Simulation summary

With transition-state theory on rev-vdW-DF2//r²SCAN+rVV10 (no better than guessing on published processes), we obtain for the initial uptake of RuO4 after the inhibitor (dimethylamino)trimethylsilane (100 Pa; a full layer wherever it stays) on clean (0001) surface of ruthenium in comparison with amorphous SiO₂ bearing 4.1 OH per square nanometer (precursor partial pressure 10 Pa) (remark: this method missed its lab check on sticking probabilities; first steps on ideal surfaces, not a film's selectivity; one patch of a glass that a learned potential made; the slab has a lower form; this approach missed its lab check on selectivity; uptake on Ru(0001) may be too high; uptake on SiO2 may be too high) an orders of magnitude by which uptake on Ru(0001) is faster than on SiO₂ at 150 °C of 13.8 and an orders of magnitude by which uptake on Ru(0001) is faster than on SiO₂ at 250 °C of 12.8.